DFT results

| Crystal | System | Method | Remark | Franck–Condon (vertical) transition level from charge +2 to +3, above E_v of a-InGaZn4O7 [eV] | Lattice relaxation energy following the vertical +2 → +3 transition [eV] | Mass-weighted structural difference between the equilibrium geometries in charge states +3 and +2 [amu^½ Å] |
|---|---|---|---|---|---|---|
| interstitial C near the interface of amorphous HfO2 on amorphous InGaZn4O7 | 4.3 Å into the amorphous HfO2 from interface 1, bonded to 3 O at charge +4, bonded to 1 Hf + 2 O at charge +2 | HSE06 | one site in one model; a metastable level; includes a wider rearrangement of the stack; not converged with the cell's size; this method missed its lab check; includes rebonding | 0.21 | 2.19 | 8.8 |